Simulation summary

* non-crystalline InGaZnO4, O atom (bonded to 2 Ga and 1 Zn; 3.54 Å from the defect) at interstitial H (charge +1; as a hydroxyl; nearest metals Zn at 2.2 Å, Zn at 2.4 Å, In at 2.5 Å, Ga at 2.7 Å and Ga at 2.8 Å): r²SCAN (remark: such values missed their lab check; a learned potential made the glass; the sign means little, as η is near 1) ¹⁷O quadrupole coupling constant (C_Q) 3.83 MHz, asymmetry η_Q of the quadrupole coupling tensor 0.97
* amorphous In-Ga oxide (In:Ga = 1:1), O atom (bonded to 1 In and 2 Ga; 3.18 Å from the defect) at an O vacancy holding one H (charge -1; as H on metal; the missing O was bonded to 1 In and 2 Ga; nearest metals Ga at 1.9 Å, Ga at 2.1 Å, In at 2.2 Å, In at 3.5 Å and Ga at 3.7 Å): r²SCAN (remark: such values missed their lab check; a learned potential made the glass; metals trap two of the electrons, and in HSE06 such forms are almost never as stable as charge +1) ¹⁷O quadrupole coupling constant (C_Q) 4.55 MHz, asymmetry η_Q of the quadrupole coupling tensor 0.53
* amorphous In-Ga-Zn-O (In:Ga:Zn = 2:1:1), O atom (bonded to 1 In, 1 Ga and 2 Zn; 3.16 Å from the defect) at an O vacancy holding one H (charge -1; as H on metal; the missing O was bonded to 1 In and 2 Ga; nearest metals Ga at 1.9 Å, In at 2.0 Å, Ga at 2.7 Å, Zn at 3.1 Å and Zn at 3.3 Å): r²SCAN (remark: such values missed their lab check; a learned potential made the glass; it may ionize in a larger cell; metals trap two of the electrons, and in HSE06 such forms are almost never as stable as charge +1) ¹⁷O quadrupole coupling constant (C_Q) 2.02 MHz, asymmetry η_Q of the quadrupole coupling tensor 0.81
* amorphous In-Ga-Zn-O (In:Ga:Zn = 4:1:1), O atom (neighbours In at 2.03 Å (which has 5 O), In at 2.09 Å (5 O), In at 2.19 Å (6 O); 2.68 Å from the defect) at an O vacancy (charge +2; the missing O was bonded to 3 In and 1 Ga; nearest metals Ga at 2.1 Å, In at 2.5 Å, In at 2.5 Å, In at 2.6 Å and Zn at 2.8 Å): r²SCAN (remark: such values missed their lab check; a learned potential made the glass) ¹⁷O quadrupole coupling constant (C_Q) 5.29 MHz, asymmetry η_Q of the quadrupole coupling tensor 0.61